Calculated properties

formula	system	functional	remark	result
substitutional Ru on the Al sublattice at the Σ5 (310)/[001] STGB in θ-CuAl2	solute at the Al site with the most free volume, 1 atom per 0.91 nm²	r2SCAN	not checked against measurements; the solute relaxes over 1 Å off that site	segregation energy relative to a substitutional site in bulk CuAl2 (negative = favorable segregation) -0.69 eV
S substituting for Al at the coincidence interface of Al-terminated θ-CuAl2(001) with TiN(001)	one solute atom per 0.72 nm², matched at 1:4 surface cells, rotated by 0°, TiN strained by 0.3% and 0.3%	r2SCAN	not checked against measurements; an idealized interface, with no sites tried inside the TiN; the solute relaxes over 1 Å off that site	segregation energy at the most stable site, relative to a substitutional site in bulk CuAl2 (negative = favorable segregation) -0.38 eV
Si substituting for Cu at the metastable form of the coincidence interface of Al-terminated θ-CuAl2(001) with Ta-terminated WC-type TaN(0001)	solute coverage 1 atom per 1.08 nm², 3:15 coincidence cell, 15° rotation, TaN strained 0.1% and -3.7%	PBEsol	not checked against measurements; an idealized interface, with no sites tried inside the TaN; the clean interface may be only metastable	segregation energy at the most stable site, relative to a substitutional site in bulk CuAl2 (negative = favorable segregation) -1.22 eV